DFT results

Al9Si2O19B (Cm); r2SCAN shifted to the HSE06 gap; refractive index at long wavelengths 1.61; electronic permittivity 2.58; refractive index at 589 nm 1.62; birefringence at long wavelengths 0.018; birefringence at 589 nm 0.018; Abbe number 83
Se3S2 (Cc); r2SCAN+rVV10 shifted to the HSE06 gap; refractive index at long wavelengths 2.37; electronic permittivity 5.61; refractive index at 589 nm 2.67; birefringence at long wavelengths 0.365; birefringence at 589 nm 0.547; onset of direct absorption at 1 per μm 2.57 eV
CeLiPo2 (R-3m); r2SCAN+rVV10 shifted to the HSE06 gap; refractive index at long wavelengths 2.91; electronic permittivity 8.47; refractive index at 589 nm 3.57; birefringence at long wavelengths 0.104; birefringence at 589 nm 0.219; onset of direct absorption at 1 per μm 1.99 eV
CmHTe (P-6m2); r2SCAN shifted to the HSE06 gap; refractive index at long wavelengths 3.02; electronic permittivity 9.12; refractive index at 589 nm 3.38; birefringence at long wavelengths 0.147; birefringence at 589 nm 0.160; onset of direct absorption at 1 per μm 2.50 eV
Mo2NiK2O8 (Cmce); r2SCAN+U shifted to the HSE06 gap; refractive index at long wavelengths 1.84; electronic permittivity 3.40; refractive index at 589 nm 1.89; birefringence at long wavelengths 0.016; birefringence at 589 nm 0.017; Abbe number 28
C6H6BNO4 (P21/c); r2SCAN+rVV10 shifted to the HSE06 gap; refractive index at long wavelengths 1.79; electronic permittivity 3.21; refractive index at 589 nm 1.86; birefringence at long wavelengths 0.342; birefringence at 589 nm 0.416; Abbe number 14
SnIr2Zr2Li2Ge (P-4m2); r2SCAN shifted to the HSE06 gap; refractive index at long wavelengths 3.85; electronic permittivity 14.8; refractive index at 589 nm 4.54; birefringence at long wavelengths 0.013; birefringence at 589 nm 0.043; onset of direct absorption at 1 per μm 2.54 eV
RbICl2 (R-3m); r2SCAN+rVV10 shifted to the HSE06 gap; refractive index at long wavelengths 1.93; electronic permittivity 3.73; refractive index at 589 nm 2.00; birefringence at long wavelengths 0.667; birefringence at 589 nm 0.781; onset of direct absorption at 1 per μm 3.50 eV
InYLi2S4 (P2/m); r2SCAN shifted to the HSE06 gap; refractive index at long wavelengths 2.42; electronic permittivity 5.84; refractive index at 589 nm 2.57; birefringence at long wavelengths 0.083; birefringence at 589 nm 0.108; onset of direct absorption at 1 per μm 2.67 eV
Li2CsCl2F (Cmcm); r2SCAN+rVV10 shifted to the HSE06 gap; refractive index at long wavelengths 1.55; electronic permittivity 2.40; refractive index at 589 nm 1.56; birefringence at long wavelengths 0.010; birefringence at 589 nm 0.011; Abbe number 54
CrCo3Mg2S8 (R-3m); r2SCAN shifted to the HSE06 gap; refractive index at long wavelengths 2.86; electronic permittivity 8.17; refractive index at 589 nm 3.26; birefringence at long wavelengths 0.085; birefringence at 589 nm 0.109; onset of direct absorption at 1 per μm 2.36 eV
CsDyCdTe3 (Cmcm); r2SCAN+rVV10 shifted to the HSE06 gap; refractive index at long wavelengths 2.54; electronic permittivity 6.43; refractive index at 589 nm 2.81; birefringence at long wavelengths 0.167; birefringence at 589 nm 0.265; onset of direct absorption at 1 per μm 2.34 eV
VCrY2O8 (F222); r2SCAN+U shifted to the HSE06 gap; refractive index at long wavelengths 2.02; electronic permittivity 4.09; refractive index at 589 nm 2.10; birefringence at long wavelengths 0.183; birefringence at 589 nm 0.218; onset of direct absorption at 1 per μm 2.47 eV
adamite (Zn2AsO5H); r2SCAN shifted to the HSE06 gap; refractive index at long wavelengths 1.72; electronic permittivity 2.96; refractive index at 589 nm 1.74; birefringence at long wavelengths 0.022; birefringence at 589 nm 0.025; Abbe number 47 [experiment: refractive index 1.742 (adamite, at 589 nm, biaxial crystal), size of the birefringence 0.049 (adamite, at 589 nm)]
PaSc3Tl3S8 (R-3m); r2SCAN+rVV10 shifted to the HSE06 gap; refractive index at long wavelengths 2.74; electronic permittivity 7.52; refractive index at 589 nm 2.70; birefringence at long wavelengths 0.019; birefringence at 589 nm 0.058; onset of direct absorption at 1 per μm 0.98 eV
MoK2OCl5 (I4mm); r2SCAN+U+rVV10 shifted to the HSE06 gap; refractive index at long wavelengths 1.87; electronic permittivity 3.50; refractive index at 589 nm 1.94; birefringence at long wavelengths 0.048; birefringence at 589 nm 0.060; Abbe number 14